Compound & System & Functional & Remark & Result \\
\hline
vacuum-separated Hf0.5Zr0.5O2 (111) slab containing 8 cation planes and constructed from the non-centrosymmetric orthorhombic structure (space group Pca2_1) & polar axis c, Hf and Zr in alternate planes, with 4 H2O taken up on each face per 45 Å² cell & r2SCAN+rVV10 & not checked against measurements & change from the bulk in the spacing between cation layers 1 and 2 (counted from the polarization's positive face) 0.9 %; change from the bulk in the spacing between cation layers 2 and 3 (counted from the polarization's positive face) 0.6 %; change from the bulk in the spacing between cation layers 3 and 4 (counted from the polarization's positive face) 0.6 %; change from the bulk in the spacing between cation layers 4 and 5 (counted from the polarization's positive face) 0.6 %; change from the bulk in the spacing between cation layers 5 and 6 (counted from the polarization's positive face) 0.7 %; change from the bulk in the spacing between cation layers 6 and 7 (counted from the polarization's positive face) 0.6 % \\
vacuum-separated HfO2 (101) slab containing 8 cation planes and constructed from the non-centrosymmetric orthorhombic structure (space group Pca2_1) & polar axis c, with 4 H2O taken up on each face and 1 × (H⁺ taken off on the positive face and H⁺ added on the negative face) per 36 Å² cell & r2SCAN+rVV10 & not checked against measurements & change from the bulk in the spacing between cation layers 1 and 2 (counted from the polarization's positive face) -7.4 %; change from the bulk in the spacing between cation layers 2 and 3 (counted from the polarization's positive face) 3.1 %; change from the bulk in the spacing between cation layers 3 and 4 (counted from the polarization's positive face) -0.3 %; change from the bulk in the spacing between cation layers 4 and 5 (counted from the polarization's positive face) -0.4 %; change from the bulk in the spacing between cation layers 5 and 6 (counted from the polarization's positive face) -0.1 %; change from the bulk in the spacing between cation layers 6 and 7 (counted from the polarization's positive face) 0.6 % \\
vacuum-separated ZrO2 (001) slab containing 8 cation planes and constructed from the non-centrosymmetric orthorhombic structure (space group Pca2_1) & polar axis c, with 2 × (O replaced by 2 F) on each face per 27 Å² cell, faces named by its polarization as cut & r2SCAN+rVV10 & not checked against measurements; the film left that phase as it relaxed, and what it became depends on the search & change from the bulk in the spacing between cation layers 1 and 2 (counted from the polarization's positive face) 11.1 %; change from the bulk in the spacing between cation layers 2 and 3 (counted from the polarization's positive face) -7.8 %; change from the bulk in the spacing between cation layers 3 and 4 (counted from the polarization's positive face) 11.1 %; change from the bulk in the spacing between cation layers 4 and 5 (counted from the polarization's positive face) -8.0 %; change from the bulk in the spacing between cation layers 5 and 6 (counted from the polarization's positive face) 11.1 %; change from the bulk in the spacing between cation layers 6 and 7 (counted from the polarization's positive face) -7.9 % \\
anatase TiO2 (101) (bulk I41/amd, free-standing slab, 4 cation layers) & 2×1 cell, with 1 × (O replaced by 2 F) on each face per 39 Å² cell & r2SCAN+rVV10 & not checked against measurements & change from the bulk in the spacing between cation layers 1 and 2 (counted from the surface, mean of both faces) 0.4 %; change from the bulk in the spacing between cation layers 2 and 3 (counted from the surface, mean of both faces) 0.0 % \\